Computed values

Formula & Symmetry & Method & Result \\
\hline
triclinic W₂V₆Nb & P1̄ & r²SCAN & field gradient Vzz (Nb) 1.85 ×10²¹ V/m²; field gradient's asymmetry (Nb) 0.78; quadrupole coupling size (Nb) 14.3 MHz; highest NQR line (Nb) 2.26 MHz; field gradient Vzz (W) -10.2 ×10²¹ V/m²; field gradient's asymmetry (W) 0.49 \\
trigonal Cu₂Li₁₄S₉ & P3̄ & r²SCAN & net magnetic moment 0.08 μB per atom \\
monoclinic Sn₂RuCa₂ & C2/m & r²SCAN & permittivity at 633 nm (ε1) 1.7; permittivity at 633 nm (ε2) 14 \\
NaCoMnCl6 & C2/c & r2SCAN+U & mean electron effective mass 8.50 electron masses \\